Calculated properties

With r²SCAN ΔSCF on r²SCAN+rVV10 geometries, we obtain for a Se atom (in HSe; bonded to H, and to Si and Ti of the surface) of reacted H2Se (split into HSe (on Si and Ti) and H (on Si and Ti)) on clean (001) face of TiSi$_{2}$ in the C54 structure (surface concentration Γ = 0.64 nm⁻²) (remark: its lab check passed, but had no case like this; the thin slab distorts; the surface is metastable, as it has a lower form; its calibration, in a metal, may not carry over; other products may be lower) a core-level Se 3d5/2 binding energy (from the Fermi level, calibrated to one measured line) of 54.85 eV.